Simulation summary

(2×1)-reconstructed Si(100) surface with one Si–OH and one Si–H per dimer, all Si–OH on the same side of the row, Cl atom (in Cl3Sn; bonded to Sn; accepting an H bond from O; one of 3 alike) of reacted SnCl4 (split into Cl3Sn (on Si) and Cl (on Si)), adsorbed at an areal density of 0.85/nm² by r2SCAN+rVV10 (remark: the surface is metastable, as it has a lower form; other products may be lower) => bond length Cl-Sn 2.35 Å, hydrogen-bond length from H to its acceptor (accepted from O) 2.43 Å, height above the adsorbate-free surface's top heavy atom 1.7 Å